carbon at the Σ13 (510)[001] symmetric tilt boundary of body-centered cubic W, Γ = 1/0.77 atoms/nm² | RPBE (remark: only its sign in r2SCAN was checked against measurements; the fracture surfaces are metastable) | effect of solute on work of separation, per solute atom, Rice-Wang (positive = cohesion-enhancing, negative = embrittling), ground-state solute site on either fracture surface -0.66 eV